Simulation summary

rev-vdW-DF2 gives H2 adsorbed on Rh(111) with an F precoverage of 11.9 nm⁻² (1.01 nm² surface supercell) (remark: this method missed its lab check on clean surfaces; it may split as it lands) an adsorption energy difference from the bare surface (positive if weaker) of 0.14 eV.

optB88-vdW//rev-vdW-DF2 predicts that BH3 on acac-precovered Mo(321) (1.8 acac/nm²) (1.67 nm² cell, acac: acetylacetonate) (remark: the same calculation in rev-vdW-DF2 missed its lab check on clean surfaces; the layer has a lower arrangement that the search missed; the clean surface's cell may differ in width) has an adsorption energy difference from the bare surface (positive if weaker) of -0.14 eV.

optB88-vdW//rev-vdW-DF2 gives CHOH on acac-precovered Ru(0001) (2.5 acac/nm²) (1.59 nm² cell, acac: acetylacetonate) (remark: the same calculation in rev-vdW-DF2 missed its lab check on clean surfaces; an adsorbed state may be short-lived; the clean surface's cell may differ in width) an adsorption energy difference from the bare surface (positive if weaker) of -0.09 eV.